ordered GaP0.6As0.4 [C2]; GGA-PBEsol; electron effective mass m*: 0.08 m0
AgNi3In [P-1]; PET-OMat-S (machine-learned potential); formation energy per atom: 0.06 eV per atom
BaIr2Tl5 [Immm], at 4.5 GPa; r²SCAN; DOS near EF (about ±0.2 eV): 0.421 states/eV per atom
NpS [Fm-3m]; HSE; net magnetization: 2.03 Bohr magnetons per atom